Ga2B2N3As in Cm, No. 8 / DFT-r2SCAN / mean distance between the B site and its first-shell neighbors 1.675 Å
B4NP2As in Pm, No. 6 / DFT-r2SCAN / mean distance between the B site and its first-shell neighbors 1.872 Å
B7AlN4P4 in P3m1 / DFT-r2SCAN (remark: doubtful: the result may have an error that comes from the set-up or the analysis) / mean distance between the B site and its first-shell neighbors 1.793 Å
B4N3P in Pm, No. 6 / DFT-r2SCAN / mean distance between the B site and its first-shell neighbors 1.639 Å